PtSn, slab model of the (10-10) surface, ≈7 Å thick, Sn → Pb substitution at the outermost Sn sites; GGA-PBEsol; near-Fermi-level density of states (DOS, window half-width ≈ 0.2 eV) 0.441 states/eV per atom